First-principles data

NaLaTi2O6 (P4/mmm) by PBE (remark: doubtful) -> electron effective mass m* 0.64 m₀
Sc4YAlN6 (C2) by r2SCAN (remark: doubtful) -> electron effective mass m* 0.29 m₀
MnPbO4 (Cmmm) by mBJ -> electron effective mass m* 0.24 m₀
C2SiN4 (Cc) by PBE (remark: doubtful: the k-points may have missed a band edge, or a crossing of bands) -> electron effective mass m* 1.33 m₀
ordered Sc0.5In0.5N (R-3m), +3% uniaxial strain along [0001] by PBEsol -> electron effective mass m* 0.61 m₀
GaBP2 (R3m) by PBEsol -> electron effective mass m* 0.31 m₀
NiPS3 (C2/m), +0.5% biaxial strain in the (001) plane by r²SCAN+rVV10 (remark: doubtful) -> electron effective mass m* 1.77 m₀
MgSnZnO3 (P3m1) by r2SCAN -> electron effective mass m* 0.38 m₀
Sn2TiGeS4Se4 (C2), on the lattice of Sn2SiGeS4Se4 by r2SCAN -> electron effective mass m* 0.92 m₀
ScGaO3 (R3c), on the lattice of ScAlO3 by PBEsol -> electron effective mass m* 0.61 m₀
ordered In0.75Ga0.25Se (Pm), -3.6% uniaxial strain along [100], other dimensions held by r²SCAN+D4 -> electron effective mass m* 0.13 m₀
ordered CuIn0.5Al0.5O2 (C2/m), +1% uniaxial strain along [100], other dimensions held by PBE -> electron effective mass m* 0.51 m₀